First-principles data

Formula; Space group; Case; Functional; Remark; Result
GeSi2O6; C222; +1.5% strain along [010], no Poisson relaxation; HSEsol; -; calculated lowest direct band-gap energy E_dir 6.082 eV
LuAl2GaO6; R3; -; r2SCAN; -; "crystal density 6.591 g/cc; average nearest-neighbor distance 1.918 angstrom; cell parameter a 5.030 angstrom; lattice parameter c 13.62 angstrom; mean Lu-site bond distance (CN = 6) 2.230 angstrom"
TaSi4C3Ge2; R3m; -; rev-vdW-DF2; -; mean density of states in a window of roughly ±0.2 eV centred on E_F 0.377 states/eV per atom
Ba2FeNbO6; P4/mmm; +3% biaxial strain parallel to (001); LDA+U; not the ground state; net magnetization 0.50 μB per atom